Formula & Case & Functional & Remark & Harmonic wavenumber [cm-1] \\
\hline
α-cristobalite SiO$_2$(101) with a single-silanol density of 4.9 nm⁻² & band of the O-H stretch of hydrogen-bonded OH bonded to Si (mixed with the O-H stretch of weakly hydrogen-bonded OH bonded to Hf and Si; the lower in wavenumber of 2 such; one mode per cell) at the reacting site after the step O-HfCl3* + HCOOH → O-HfCl2(O2CH)* + HCl (earlier: HfCl4 binds at O-H and loses Cl as HCl), 1.6 nm² supercell & rev-vdW-DF2 & such values missed their lab check in r2SCAN+rVV10; the product may have lower forms & 3455 \\